Simulation summary

compound & space group & system & expt. & method & remark & result \\
\hline
AgCoCl3 & - & isolated sheet & - & PBEsol & - & conduction band minimum below the vacuum level 5.7 eV \\
MnVP2O8F2 & P-1 & neutral O vacancy (Vac_O) (site 2 of 4), 28-atom simulation cell & - & r²SCAN & - & cell spin magnetic moment 10 μB; largest on-site spin moment 3.426 μB \\
(100) V3Cu surface & Cmmm & 9.2 Å thick & - & optB88-vdW & - & WF 4.0 eV \\
(110) HfPdCuIn surface & F-43m & 6.8 Å thick & - & HSE06 & - & WF 4.3 eV \\
(11-20) Sc2GeTe surface & R3m & 4.0 Å thick & - & HSE06 & doubtful: it includes the strain energy of another functional's geometry & E_surf 1.0 J/m^2 \\
Hf2As & P31m & Sb-for-As substitution (Sb_As) (site 1 of 2), substitution level 1/9 & - & PBEsol & - & substitution energy 1.7 eV \\
(001) Zr5S2 surface & C2/c & 12.7 Å thick & - & BEEF-vdW & doubtful: it includes the strain energy of another functional's geometry & E_surf 1.6 J/m^2 \\
lithium hexafluoroantimonate & R-3 & Zn-for-Li substitution (Zn_Li), substitution level 1/4 & - & r²SCAN & - & substitution energy 3.7 eV \\
BaBi2O6 & P-31m & P substituting for O, 1 in 18 & undoped BaBi2O6 (P-31m): optical gap = 1.93 eV (diffuse reflectance) & HSE06 & - & calculated largest spacing between adjacent energy levels near the Fermi level 0.990 eV; calculated HOMO-LUMO energy gap ΔE_HL 0.000 eV \\
ZrNbSb & I4/mmm & neutral Sb vacancy (V_Sb), relative to the pure elements, supercell of 30 atoms & - & r²SCAN & - & defect formation enthalpy ΔH_f 4.2 eV \\
H2InPO5 & P-1 & (001) surface, 13.0 Å film & - & HISS & - & conduction band minimum below the vacuum level 2.9 eV \\
(100) CaGa3Al surface & I4mm & 6.5 Å thick & - & PET-OMat-S (machine-learned potential) & - & E_surf 0.6 J/m^2 \\
Mg4YPt2 & P4_2/mnm & - & - & AM05 & - & near-Fermi-level density of states (DOS, window half-width ≈ 0.4 eV) 0.534 states/eV per atom \\
In5N4P & Cm & - & - & PBEsol+D3(BJ) & - & near-Fermi-level density of states (DOS, window half-width ≈ 0.4 eV) 0.080 states/eV per atom \\
(110) AgInSn2 surface & P4/mmm & 11.7 Å thick & - & r2SCAN+SOC & - & calculated band-gap energy 0.0 eV \\
W2S5O & I4/mmm & - & - & PET-OMAD-S (machine-learned potential) & doubtful: the cell and its end members may not have kept one structure & energy of mixing ΔE_mix (reference states: WO3 and WS3, both in space group Pm-3m) 16.26 meV/atom \\
Ti5Ta3N4 & P4mm & Zr-for-Ti substitution (Zr_Ti) (site 1 of 5), substitution level 1/20 & - & r²SCAN & - & lattice constant a 3.063 Å; unit cell dimension c 16.26 Å; average distance from the dopant site to its nearest neighbor 2.408 Å; atomic volume change ΔΩ/Ω_0 1.054 % \\
sillimanite (Al2SiO5) & Pnma & Mn substituting for Al (6-fold site), 1 in 8 & - & r2SCAN+rVV10 & - & calculated HOMO-LUMO energy gap ΔE_HL 1.232 eV \\
(110) Co4Ni surface & I4/m & 7.7 Å thick & - & vdW-DF-C09 & - & magnetization M 1.5 μB/atom \\
(001) MnCo4Ge6 surface & I-42m & 12.8 Å thick & - & LDA & - & near-Fermi-level density of states (DOS, window half-width ≈ 0.2 eV) 0.518 states/eV per atom; spin polarisation near the Fermi level -8.52 %; largest on-site spin moment 3.843 μB \\
(001) pyrite-type rhodium dioxide surface & - & 14.4 Å thick & - & r²SCAN & - & WF 5.8 eV \\
SrPd2Zn & C2/m & neutral Pd vacancy (V_Pd), relative to the pure elements, supercell of 36 atoms & - & PBEsol & - & defect formation enthalpy ΔH_f 1.9 eV \\
W5MoIr5Cu & Pm & Ta-for-W substitution (Ta_W) (site 5 of 5), substitution level 1/10 & - & HSE06 & - & substitution energy -0.7 eV \\
indium fluoride & R-3c & -1.5% biaxial strain in the (0001) plane & unstrained InF3 (R-3c): band gap = 8.2 eV & HSE06@PBE & - & calculated largest spacing between adjacent energy levels near the Fermi level 6.425 eV; calculated HOMO-LUMO energy gap ΔE_HL 6.425 eV \\
Na2CdSiSeS3 & Cm & - & - & TASK & - & hole effective mass (harmonic mean over directions) 1.103 m_0 \\
Pb3Sn2S3Se2 & I4mm & - & - & r²SCAN & - & mean atomic volume 27 Å3/atom \\
(11-20) Ca2Au2AsSb surface & P3m1 & 4.5 Å thick & - & MVS & - & conduction band minimum below the vacuum level 2.9 eV \\
MgCu2SiS4 & Pmn21 & Cr substituting for Si, 1 in 4 & undoped MgCu2SiS4 (orthorhombic, Pmn21): band gap = 3.2 eV & LDA & doubtful & calculated largest spacing between adjacent energy levels near the Fermi level 0.512 eV \\
TbOCl & P4/nmm & - & - & r²SCAN & - & calculated largest spacing between adjacent energy levels near the Fermi level 2.016 eV; calculated HOMO-LUMO energy gap ΔE_HL 1.144 eV \\
Sr3LiIn2 & P2/m & - & - & MACE-MPA-0 (machine-learned potential) & - & mean atomic volume 35 Å3/atom \\
(101) Co2CuAl3 surface & P4/mmm & 10.8 Å thick & - & PBEsol & - & E_surf 2.6 J/m^2 \\
TaZn2 & P63/mmc & In substituting for Zn (6-fold site), 1 in 24 & - & PBEsol & - & substitution energy 0.6 eV \\